| Compound | Space group | System | Method | Result |
|---|---|---|---|---|
| Al2SrTe4 | P4/nbm, no. 125 | (100)-oriented surface, 12.3 Å film | r2SCAN meta-GGA | surface energy 0.2 J/m2 |
| Sn5Ga3Ba2 | C222, no. 21 | - | DFT (PBEsol) | density of states within about 0.4 eV of the Fermi level 0.443 states/eV per atom |
| PdTiZr2Te8 | Pm, no. 6 | - | rVV10 | density of states within about 0.4 eV of the Fermi level 0.528 states/eV per atom |
| U3Ru2NiAl3 | P31m | neutral H interstitial, 27-atom cell | DFT (PBEsol) | largest shift of a host atom 0.094 Å |